{"compound": "2H-InCuO2", "method": "M06-SX", "computed energy gap [eV]": 2.14}
{"compound": "monoclinic calcium peroxide", "space_group": "#15", "method": "PBEsol", "computed energy gap [eV]": 3.02}
{"compound": "tetragonal Hf2MoRu", "space_group": "#123", "method": "vdW-DF-cx", "computed energy gap [eV]": 0.00}
{"compound": "triclinic Sn2PdTeS4Se", "space_group": "#1", "method": "rev-vdW-DF2", "computed energy gap [eV]": 0.48}
{"compound": "Sr2Au3Ge", "space_group": "R-3m", "system": "+1.5% biaxial strain in the (0001) plane, other dimensions held", "method": "HISS", "computed energy gap [eV]": 0.00}
{"compound": "Ba2RuAlO6", "space_group": "Fm-3m", "system": "+4.5% shear strain between [110] and [001]", "method": "r2SCAN", "remark": "not the ground state", "computed energy gap [eV]": 0.62}
{"compound": "tetragonal germanium dioxide", "space_group": "#141", "method": "HSE06", "computed energy gap [eV]": 4.49, "experiment": "GeO2 (rutile, P42/mnm): optical gap = 5.35 eV (direct-allowed transition)"}
{"compound": "BaPd2Au", "space_group": "R-3m", "method": "BEEF-vdW", "computed energy gap [eV]": 0.00}
{"compound": "rhombohedral ordered Ga0.6Al0.4P0.4Sb0.6", "space_group": "#160", "method": "HSE06", "computed energy gap [eV]": 0.80}
{"compound": "monoclinic tellurium disulfide", "space_group": "#5", "system": "(100) in-plane biaxial strain of +1.2%", "method": "HSE06+D3(BJ)", "computed energy gap [eV]": 1.88}
{"compound": "cubic Al5AgS8", "space_group": "#216", "method": "HSE06", "computed energy gap [eV]": 2.39}
{"compound": "CrSn2", "space_group": "P6222", "method": "r2SCAN+rVV10", "remark": "not the ground state", "computed energy gap [eV]": 0.00}